{"compound": "Dy₃Sb₂Te(001) slab", "space_group": "Immm", "method": "r2SCAN+rVV10", "surface energy σ [J/m2]": 0.98}
{"compound": "Ga₂Mn₅Si(114) slab", "space_group": "I4/mmm", "method": "r2SCAN meta-GGA", "surface energy σ [J/m2]": 1.40}
{"compound": "Y2Ru5Ga9", "space_group": "I4/mmm", "system": "(114) surface", "method": "r2SCAN meta-GGA", "surface energy σ [J/m2]": 1.62}
{"compound": "Fe₇Nb₆ mu phase(0001) slab", "method": "r2SCAN meta-GGA", "surface energy σ [J/m2]": 2.68}
{"compound": "Sr2PdGe3", "space_group": "Fmmm", "system": "(111) surface", "method": "r2SCAN meta-GGA", "surface energy σ [J/m2]": 0.78}
{"compound": "SnPdY(210) slab", "space_group": "Pnma", "method": "r2SCAN meta-GGA", "surface energy σ [J/m2]": 1.20}
{"compound": "Ti₃PbO₇(100) slab", "space_group": "P2₁/m", "method": "r2SCAN+rVV10", "surface energy σ [J/m2]": 0.86}
{"compound": "Cd₄PdSr(100) slab", "space_group": "Cmcm", "method": "r2SCAN meta-GGA", "surface energy σ [J/m2]": 0.69}
{"compound": "antifluorite potassium oxide(211) slab", "method": "r2SCAN meta-GGA", "surface energy σ [J/m2]": 0.41}
{"compound": "K2GeSe3", "space_group": "P-1", "system": "(100) surface", "method": "r2SCAN+rVV10", "surface energy σ [J/m2]": 0.24}
{"compound": "Ta₂BaLi₂O₇(001) slab", "space_group": "I4/mmm", "method": "r2SCAN+rVV10", "surface energy σ [J/m2]": 1.02}
{"compound": "Ga₂RuNi(100) slab", "space_group": "P4/mmm", "system": "no spin", "method": "r2SCAN meta-GGA", "surface energy σ [J/m2]": 1.57}
{"compound": "CoThC₂(211) slab", "space_group": "Amm2", "system": "no spin", "method": "r2SCAN meta-GGA", "surface energy σ [J/m2]": 1.88}
{"compound": "Na2MnCr2O6", "space_group": "C2/m", "system": "(001) surface", "method": "r2SCAN+U", "surface energy σ [J/m2]": 0.77}
{"compound": "Cr₅Si(011̄2) slab", "space_group": "P3̄m1", "system": "no spin", "method": "DFT (PBEsol)", "surface energy σ [J/m2]": 3.14}
{"compound": "NiMo₂P(111̄) slab", "space_group": "C2/m", "system": "no spin", "method": "r2SCAN meta-GGA", "surface energy σ [J/m2]": 2.43}
{"compound": "Ti₅N₂(100) slab", "space_group": "C2/c", "method": "r2SCAN meta-GGA", "surface energy σ [J/m2]": 2.35}
{"compound": "Zr2Ga2AlC4", "space_group": "P63/mmc", "system": "(0001) surface", "method": "r2SCAN meta-GGA", "surface energy σ [J/m2]": 1.02}
{"compound": "NiGeSi(111) slab", "space_group": "F4̄3m", "system": "no spin", "method": "RPBE", "surface energy σ [J/m2]": 0.70}
{"compound": "calcium orthostannate (Ca₂SnO₄)", "space_group": "Pbam", "system": "(111) slab", "method": "r2SCAN meta-GGA", "surface energy σ [J/m2]": 1.13}
{"compound": "Ni₈Fe(411) slab", "space_group": "I4/mmm", "method": "r2SCAN meta-GGA", "surface energy σ [J/m2]": 2.50}
{"compound": "Pt₈Ba₈Te₈SeO₄₇(001) slab", "space_group": "P1", "method": "r2SCAN meta-GGA", "remark": "may be polar", "surface energy σ [J/m2]": 1.12}
{"compound": "Ba2CaSi4B2O14", "space_group": "I-42m", "system": "(110) surface", "method": "r2SCAN meta-GGA", "surface energy σ [J/m2]": 1.20}
{"compound": "Mn5SiB2", "space_group": "I4/mcm", "system": "(213) surface", "method": "r2SCAN meta-GGA", "surface energy σ [J/m2]": 2.31}